Simulation summary

| compound | system | functional | remark | result |
|---|---|---|---|---|
| m-HfO2 (111) slab in vacuum (P21/c, 5 cation layers) | before adsorption | LDA on r2SCAN+rVV10 geometries | not checked against measurements | surface energy (mean of both faces) 1.64 J/m²; energy relative to the bulk monoclinic (P21/c) phase 498.6 meV per cation; magnitude of the difference between its faces' vacuum levels 0.00 eV |
| free-standing rock-salt (Fm-3m) MgO(110) slab with 10 cation layers | 1 adsorbed NH3 per face in a 2×2 cell (50 Å²) | r2SCAN+rVV10 | not checked against measurements | surface energy (mean of both faces, relative to the crystal and free NH3 at 0 K) 2.05 J/m²; energy relative to the bulk rock salt (Fm-3m) phase and free NH3 at 0 K 317.8 meV per cation |